Calculated properties

r²SCAN run on SrK2P4O12 [I-4] finished: specific heat at constant volume at 298 K = 0.654 J/(g K)
r²SCAN run on zincospiroffite (Zn2Te3O8) finished: specific heat at constant volume at 298 K = 0.397 J/(g K)
r²SCAN run on SnSbF5 [Cc] finished: specific heat at constant volume at 298 K = 0.465 J/(g K)
r2SCAN+rVV10 run on LaCaAsSe [R3m] finished: specific heat at constant volume at 298 K = 0.288 J/(g K)
r²SCAN run on GeSi7O16 [P3_121] finished: specific heat at constant volume at 298 K = 0.685 J/(g K)
r2SCAN+rVV10 run on lanthanum yttrium sulfide (LaYS3) [Pnma] finished: specific heat at constant volume at 298 K = 0.357 J/(g K)
r²SCAN run on Ba3P3N7 [P2/c] finished: specific heat at constant volume at 298 K = 0.357 J/(g K)
r²SCAN run on monoclinic calcium pyroniobate finished: specific heat at constant volume at 298 K = 0.561 J/(g K)
r2SCAN+rVV10 run on Pb(OH)Cl [C2/m] finished: specific heat at constant volume at 298 K = 0.299 J/(g K)
r²SCAN run on Mg2SeS [P3m1] finished: specific heat at constant volume at 298 K = 0.561 J/(g K)
r²SCAN run on Cr4Se3S3 [R3] finished: specific heat at constant volume at 298 K = 0.417 J/(g K)
r2SCAN+rVV10 run on AcSI [R-3m] finished: specific heat at constant volume at 298 K = 0.186 J/(g K)
r²SCAN run on Y3RbF10 [Fm-3m] finished: specific heat at constant volume at 298 K = 0.561 J/(g K)
r2SCAN+rVV10 run on MgCd3Te4 [Amm2] finished: specific heat at constant volume at 298 K = 0.221 J/(g K)
r²SCAN run on TlLuC2O6 [C2/c] finished: specific heat at constant volume at 298 K = 0.327 J/(g K)
r²SCAN run on beryllium diphosphide (BeP2) [P4_12_12] finished: specific heat at constant volume at 298 K = 0.774 J/(g K)